With r2SCAN+rVV10, we obtain for the reaction Al* + 3 F* + 2 Hacnac(g) → Al vacancy + AlF(acnac)2(g) + 2 HF(g) (acnac = 4-iminopent-2-en-2-olate) at a top Al atom (originally bonded to 6 F) on alpha-AlF3 (01-12), 6-fold coordinated site (1.92 nm² surface cell) (remark: this method missed its lab check on which materials etch) an overall reaction energy, normalized per atom removed of 4.86 eV.

Calculations on the reaction Hf* + 4 F* + 2 THF(g) → Hf vacancy + HfF4(THF)2(g) at a top Hf atom (originally bonded to 6 F; already out on the surface, 6.3 Å from its lattice site) on F-terminated m-HfO2(-111) (18.3 F nm⁻²) (reconstructed surface, 1.31 nm² cell) with RPBE//r2SCAN+rVV10 (remark: not checked against measurements; the surface has many rebuilt forms, and lower ones may exist; the surface is metastable, as it has a lower form) yield an overall reaction energy, normalized per atom removed of 0.08 eV.

With ωB97M-V//r2SCAN+rVV10, we obtain for the reaction Hf* + 4 F* + 2 H2(g) → HfH2F2(g) + 2 HF(g) at the added Hf atom (originally bonded to 6 F) on (100) HfF4 with one additional HfF4 unit (1.52 nm² surface cell) (remark: r2SCAN+rVV10 missed its lab check on which materials etch) an overall reaction energy, normalized per atom removed of 6.36 eV.